Calculated properties

A Zn atom (neighbours O at 1.93, 1.98, 2.06 and 2.13 Å; nearest metal Zn at 2.80 Å; 3.3 Å from the defect) at interstitial H (charge +1; as a hydroxyl; nearest metals In at 2.5 Å, Zn at 2.6 Å, Zn at 2.8 Å, Ga at 2.9 Å and Zn at 3.2 Å) in low-density amorphous structure of InGaZnO₄ at 5.53 grams per cubic centimetre was studied in r²SCAN (remark: such values missed their lab check; a learned potential made the glass), where its nuclear quadrupole coupling constant C_Q of ⁶⁷Zn equals 33.5 MHz and its EFG asymmetry parameter η equals 0.53. Within transition-state theory on RPBE-D3(0) on r²SCAN+rVV10 geometries, one H₂S molecule on freestanding O-doped porous monolayer h-BN (one N and the three adjacent atoms removed, O substituting for the 6 rim atoms) (remark: not checked against measurements; rough, by a factor of ten or more; no tunnelling) is found to have a log10 k (through-sheet barrier-crossing rate k in s⁻¹ per opening, from gas at 1 bar, 25 °C) of -37.6 and a log10 k (through-sheet barrier-crossing rate k in s⁻¹ per opening, from gas at 1 bar, 400 °C) of -14.3. the gas-phase reaction BiH2(OiPr) → BiH2 + OiPr was studied in PBE0-D3(BJ), where its d_reactant(Bi-O), leaving ligand equals 2.062 Å, its overall Wiberg-Mayer bond order between the leaving ligand and the rest of the complex equals 0.77, its k_rel (relaxed force constant) of the bond undergoing dissociation equals 270 N/m, its net Bader charge on the leaving group in the reactant equals -0.59 e and its electronic dissociation energy to frozen fragments equals 248 kJ/mol. gaseous Ni(dmamp)2 (dmamp: 1-dimethylamino-2-methyl-2-propoxo) was studied in PBE0-D3(BJ) (remark: a ground state's spin is unsure), where its singlet–triplet splitting, ET − ES equals 8.6 kJ/mol. Within detailed balance with unit sticking on rev-vdW-DF2, AlHI₂ on the γ-TiAl(110) surface terminated by Al (remark: this method missed its lab check on binding energies) is found to have a log10(kd/s⁻¹) for desorption at 200 °C of -5.9, a log10(kd/s⁻¹) for desorption at 300 °C of -1.9 and a log10(kd/s⁻¹) for desorption at 400 °C of 0.9. the gas-phase reaction SiFClI₂⁻ → SiFClI⁻ + I was studied in ωB97M-V//ωB97X-D3(BJ) (remark: not checked against measurements), where its energy change on dissociation at 0 K equals 1.42 eV. Within transition-state theory on r²SCAN+rVV10, the reaction Si-C + HF → Si-F + H-C of one molecule with one Si-C bond in a-SiC:H (42 at.% H, Si₄₀C₄₄H₆₀) (at one 1.91 Å bond picked for a low product, with the attacked Si bonded to 1 H and 3 C, and the leaving C to 1 H and 3 Si at angles of 101°, 103° and 131° to the bond) (remark: not checked against measurements; the glass is a bond-switching model; may be several orders of magnitude too high; no tunnelling or back reaction) is found to have a log10 of the first-order rate constant in s⁻¹ at 25 °C for a molecule adjacent to the bond of -10.0 and a base-10 logarithm of the per-bond reaction rate in s⁻¹ under equilibrium with the gas phase (p = 1 bar, T = 25 °C) of -12.1. An In atom (neighbours O at 2.08, 2.09, 2.13, 2.27 and 2.33 Å; nearest metal Zn at 2.93 Å; 2.43 Å from the defect) at an O vacancy (charge +1; the missing O was bonded to 3 In and 1 Ga; nearest metals Ga at 1.8 Å, In at 2.4 Å, In at 2.4 Å, In at 2.5 Å and Ga at 3.6 Å) in a-In–Ga–Zn–O with cation ratio In:Ga:Zn = 2:1:2 was studied in HSE06 on r²SCAN geometries (remark: a learned potential made the glass; this form is never the stable one in HSE06), where its s-like net spin within the atom's PAW radius equals 0.002 electrons, its p component of the local spin magnetization in the PAW sphere equals 0.003 electrons and its d contribution to the atomic spin moment inside the PAW sphere equals 0.003 electrons. Within r²SCAN, 1/3[011̄1̄](011̄2) slip in rhombohedral Al₂O₃ (space group R3̄c) (between atomic planes 1.35 Å apart) (remark: not checked against measurements) is found to have a γus (normal relaxation only) of 4483 mJ/m², a normalized displacement at the GSFE curve maximum, with atoms relaxed only normal to the fault plane of 0.56 and a maximum restoring stress, relaxation along the plane normal only of 48.52 GPa. Within HSE06//r²SCAN+rVV10, β-phase Si₃N₄(0001) with 6.0 NH₂ and 6.0 NH per nm² and 0.7 HCl per nm² adsorbed on it (1.50 nm² cell) is found to have a shift of the vacuum level from the unmodified surface, relative to the potential deep in the slab of 0.85 eV. Within GGA-PBEsol, V_{Ti}-mediated Ta_{Ti} diffusion in rock salt TiN (space group Fm3̄m) (path: the lowest for long-range travel) (remark: not checked against measurements) is found to have an activation energy for migration of 5.04 eV, a volume of migration, defined as +∂Em/∂p of 6.3 Å3, a strain derivative of the migration barrier for biaxial strain in the (001) plane (tensile positive), minimum over orientations of -379 meV/%, a rate of change of the diffusion barrier with equibiaxial tensile strain in the (001) plane, highest value over orientations of -93 meV/%, a lowest (signed) strain coefficient of the migration energy among orientations, under uniaxial tension along [100] of -158 meV/% and a maximum strain derivative of the migration barrier over orientations, uniaxial stress along [100] (tensile strain positive) of 80 meV/%. Within r²SCAN+rVV10, a vacuum-separated Hf₀.₅Zr₀.₅O₂ (010) slab containing 4 cation planes and constructed from the non-centrosymmetric orthorhombic structure (space group Pca2_1) (polar axis c, Hf and Zr in alternate planes, with 2 × (O replaced by 2 F) on each face per 27 Å² cell) (remark: not checked against measurements; it may have no barrier to the lower form; only metastable) is found to have a mean bond length of F bound to 1 cation (at the face with the higher vacuum level) of 1.87 Å, a mean Bader charge of F bound to 1 cation (at the face with the higher vacuum level) of -0.63 e, a mean bond length of fluorine with 2 cation neighbours on the face of higher vacuum level E_vac of 2.17 Å, a Bader charge averaged over F atoms bound to 2 cations on the face of higher vacuum level of -0.76 e, a mean bond length of oxygen with 4 cation neighbours on the face of higher vacuum level E_vac of 2.18 Å and a Bader charge averaged over O atoms bound to 4 cations on the face of higher vacuum level of -1.34 e. HfO₂ (amorphous, initially bare) after 2-for-1 substitution of F for O at 7.5 O sites per square nanometer (1.20 nm² cell) was studied in r²SCAN+rVV10 (remark: a rebuilt layer, which a real surface needn't reach; from a provisional projection; one patch of a glass that a learned potential made; the slab may be too thin), where its ICOHP(F-Hf), mean for added F bonded to 2 Hf equals -4.24 eV and its ⟨ICOBI⟩(F–Hf), added F, CN_Hf = 2 equals 0.43. An O atom (bonded to 2 In and 2 Ga; 3.54 Å from the defect) at an O vacancy holding one H (charge -1; as H on metal; the missing O was bonded to 3 In and 1 Ga; nearest metals In at 2.1 Å, Ga at 2.2 Å, In at 2.5 Å, In at 2.7 Å and In at 3.7 Å) in amorphous InGaO_x (In/Ga = 3/1) was studied in r²SCAN (remark: not checked against measurements; a learned potential made the glass; it may ionize in a larger cell; metals trap two of the electrons, and in HSE06 such forms are almost never as stable as charge +1; without the cell's charged background, about 0.2 eV higher per unit of positive charge; with the core hole its sign may differ), where its O 1s XPS binding energy shift (initial-state approximation) referenced to the mean of all O sites in the defect-free film equals -0.26 eV and its O 1s binding energy shift in the initial-state approximation, relative to the same atom without the defect equals -0.28 eV. the aqueous cleavage of the Ga-O bond of Ga(OH)F(H2O)-OGa(OH)2(H2O) (a cluster model of Ga2O3) by HF2⁻ (3 further explicit waters, etchant at 1 mol/L, a path on which the metal first binds the new group) was studied in ωB97M-V/C-PCM//B3LYP-D4 (remark: this method missed its lab check; the change with temperature is unreliable; the metal has fewer neighbors than in many solids, so may react far more easily than its film; the metal may hold too few waters; ωB97M-V's barriers on metals are below measured ones; forms with a further bridge, which can be much lower, were left out), where its base-10 logarithm of the per-bond Eyring rate in s⁻¹ at 80 °C and an etchant concentration of 1 mol L⁻¹ equals 7.3. the step NH* + O* → OH* + N* on the (321) facet of Mo was studied in harmonic transition-state theory on optB88-vdW//rev-vdW-DF2 (remark: the same calculation in rev-vdW-DF2 missed its lab check on barriers), where its log10(kf/s⁻¹) at 200 °C, per site at unit coverages equals 4.4, its log10(kf/s⁻¹) at 300 °C, per site at unit coverages equals 5.8, its log10(kf/s⁻¹) at 400 °C, per site at unit coverages equals 6.9 and its log₁₀(k_−1/s⁻¹), reverse step, per site with θ = 1 for each reacting adsorbate, T = 300 °C equals 10.0. Within HSE06 on r²SCAN+rVV10 geometries, Al on the Hf sublattice paired with a missing O atom at the 180° ferroelectric domain wall on (100) in polar orthorhombic (Pca2₁) HfO₂ (with the tetragonal pattern reversed and the polar layers in register, charge +1, defect at (0, 0, 0) and (0.25, -0.25, 0.25) of the non-polar parent's cell, 3-fold O site, one defect per 51 Å² of wall, wall moving with oxygen crossing the cation plane) (remark: not checked against measurements; the defect changes its form as the wall passes; a layer can be half reversed, so the wall's places are only nominal; the wall slides freely from some places; uncorrected for its images' field, which can attract the wall) is found to have an overall energy barrier for the domain wall to pass the defect, easier direction of 1.253 eV and a highest overall energy barrier for domain-wall motion past the defect in the harder direction of 1.451 eV. Within r²SCAN+rVV10, wurtzite Al0.67Sc0.33N with Y on 8.33% of the cation sites ((0001) film at +2% biaxial strain, one quasi-random Al28Sc16Y4N48 cell) is found to have a mean qB(Al) of 2.49 e, a mean qB(Sc) of 1.89 e, a mean qB(Y) of 1.97 e and a mean qB(N) of -2.24 e. rutile-type TiO₂ with 1 Ta on the Ti sublattice and 1 N on the O sublattice per 16-formula-unit cell (lowest arrangement found, stress-free, space group Cm, the ideal rutile cell's axes a ≤ b, single domain at 0 K and fixed strain) was studied in r²SCAN+rVV10 with PBEsol's Born charges and ε∞ (remark: this method missed its lab check; functionals disagree over twofold along one direction; functionals disagree on how polar it is; the cell is polar, so this may be a frozen ferroelectric's response; undoped rutile TiO2 comes out much too soft), where its average static dielectric constant equals 287, its static dielectric tensor component εaa equals 240, its static relative permittivity along the b axis equals 240 and its zero-frequency relative permittivity for E ∥ c equals 380. An O atom (bonded to 1 H at 0.98 Å, 1 Al at 1.97 Å and 1 In at 2.06 Å; bonded to the added H; 2.0 Å into the amorphous In3GaZn2O8 from the interface) at an O vacancy with added H (charge +3; 2.2 Å into the amorphous In3GaZn2O8 from the interface) in a stack of amorphous In₃GaZn₂O₈ capped with amorphous Al₂O₃ was studied in PBEsol ΔSCF on HSE06 geometries (remark: atoms' shifts narrowly missed their lab check; one small model of the interface; includes a wider rearrangement of the stack; atoms move off their sites; the passivant doesn't stay bonded at the defect), where its ΔBE (O 1s, same atom, with defect minus without) equals 2.47 eV, its initial-state term of ΔEB(O 1s) relative to the same atom in the defect-free model equals 2.17 eV and its core-hole screening contribution to the O 1s shift with respect to the same atom in the absence of the defect equals 0.30 eV. A neutral In atom on Al's site in 2×2 Al adatom structure of clean AlN(0001̄) (1.00 nm² cell) was studied in r²SCAN+rVV10, where its Bader charge of the In atom (in an adatom's place) equals 1.18 e, its Bader charge of the In atom (in the second atomic layer) equals 1.66 e, its Bader charge of the In atom (in the fourth atomic layer) equals 1.55 e and its Bader charge of the In atom (in the sixth atomic layer) equals 1.56 e. Within rev-vdW-DF2 on r²SCAN+rVV10 geometries, one N2 molecule in amorphous SiBCN with 8 at.% H (Si₂₈B₂₄N₅₄C₈H₁₀ model) (at one cell's lowest site, centred 3.06 Å from the nearest atom of the undisturbed glass, closest contact N to H 2.64 Å) (remark: not checked against measurements; the glass is a bond-switching model; for the intact gas, which may also react with the glass) is found to have a ΔE_sol (free gas → dissolved state, negative if exothermic) of -0.39 eV. Within LDA, Co on the Si site at the (110) twin boundary in MnP-type NiSi (2.94 solute atoms per nm²) is found to have a Co dopant magnetic moment of 0.74 μ_B. Within r²SCAN-D4/SMD//B3LYP-D4 with 12 explicit outer waters, the ligand exchange [Si(C₂O₄)(OH)₄]²⁻ + C₂H₂O₄ → [Si(C₂O₄)₂(OH)₂]²⁻ + 2 H₂O in water (ligand, in any protonation state: oxalate) (remark: not checked against measurements, and ωB97M-V/SMD's mean absolute error on binding constants is 1.8 log units) is found to have a log K at 25 °C of 10.3. Tricarbonyl(trimethylenemethane)ruthenium adsorbed on a full inhibitor layer of butanethiol (bound by BuSH → C4H9S* + ½ H2; 6.1 per nm²), less one molecule per cell, on Cu (111), bare (1.48 nm² cell) was studied in r²SCAN+rVV10, where its smallest adsorbate–inhibitor H–H separation equals 2.27 Å, its height of the precursor's Ru relative to the undisturbed layer's topmost non-H atom equals 1.9 Å and its Q_Bader(adsorbate) equals -0.02 e. Within r²SCAN+rVV10, a Si dangling bond backed by two C and one N near the nitrided SiO₂/4H-SiC(112̄0) interface (0.6 Å into the 4H-SiC from interface 1, total charge 0, reaction: Si• + HCl → Si-Cl + H) (remark: one path at one site in one model; not checked against measurements) is found to have a ΔETS vs. DB⁰ + HCl(g) of 0.46 eV and a reaction energy for infinitely separated reactants and products of -0.19 eV. Within one-shot HSE06 on r²SCAN+rVV10 orbitals and geometries, a freestanding (100)-oriented cubic fluorite CeO₂ (Fm-3m) film 5 cation layers thick (bare) (remark: not checked against measurements; one-shot gaps come out too wide in this compound; the k-mesh can miss a band edge) is found to have an electron affinity from the bulk CBM, averaged over both surfaces of 3.67 eV. The reaction C3H9OSi* + H2 → C3H10OSi + H* at a full inhibitor layer of (dimethylamino)trimethylsilane (bound by SiMe3(NMe2) + H* → SiC3H9* + C2H7N; 3.9 per nm²) on non-crystalline Ta₂O₅ with 4.7 surface OH groups per square nanometer (1.27 nm² cell, gas at 10 Pa) was studied in transition-state theory on ωB97M-V//r²SCAN+rVV10 (remark: r2SCAN+rVV10 missed its lab check on layers' densities and losses; one patch of a glass that a learned potential made; the slab has a lower form), where its Arrhenius activation energy Ea with the adsorbed state as initial state, T = 250 °C equals 1.78 eV, its log k (base 10, k in s⁻¹) for the surface reaction from the adsorbed state at 250 °C equals -7.6, its log10 of the reverse rate constant in s⁻¹ at 250 °C equals 12.5 and its log10 of the reactive sticking coefficient at 250 °C equals -19.8. Within ωB97M-V//ωB97X-D3(BJ), gaseous Al(allyl)3 (name: tris(allyl)aluminium) is found to have a C 2p component of the MO hosting the attached electron after anion rearrangement of 81 %, an Al 3s component of the MO hosting the attached electron after anion rearrangement of 6 %, a H 1s component of the MO hosting the attached electron after anion rearrangement of 5 % and a ⟨r²⟩^(1/2) of the extra electron's orbital in the rearranged anion of 1.9 Å. An O atom (neighbours Ga at 1.84 Å (which has 4 O), Ga at 1.87 Å (5 O), Zn at 2.08 Å (4 O), Zn at 2.17 Å (5 O); 2.47 Å from the defect) at an O vacancy (charge +2; the missing O was bonded to 3 Ga; nearest metals Ga at 2.4 Å, Ga at 2.5 Å, Ga at 2.6 Å, Ga at 2.8 Å and Zn at 3.0 Å) in amorphous GaZnO_x (Ga/Zn = 2/1) was studied in LAK ΔSCF on r²SCAN geometries (remark: not checked against measurements; a learned potential made the glass; includes a lasting rearrangement of the glass; without the cell's charged background, about 0.2 eV higher per unit of positive charge), where its EB(O 1s) − ⟨EB(O 1s, defect-free film)⟩ equals 0.00 eV. Within HSE06, an O monovacancy in cubic Y₂O₃ (space group Ia3̄) (charge +1, spin 1/2, about C1 symmetry, nucleus: Y with 5 O at 2.18 to 2.30 Å, 4.25 Å from the atom with the most spin) (remark: hardly checked against measurements for such a metal; the orbital term is left out, and may be large; the isotropic part lacks core polarization) is found to have a ⁸⁹Y HFC principal value (smallest in magnitude) of -52.1 MHz, an intermediate-magnitude principal value of the ⁸⁹Y hyperfine tensor of -52.5 MHz and a ⁸⁹Y HFC principal value (largest in magnitude) of -65.1 MHz. antipolar orthorhombic (Pbca) ZrO2 with N on 3.12% of the anion sites and compensating vacancies on 1.56% of the O sites (stress-free, Zr32O61N2 cell) was studied in r²SCAN (remark: not checked against measurements), where its relative energy with respect to the ferroelectric Pca2_1 phase equals -7.4 meV per formula unit.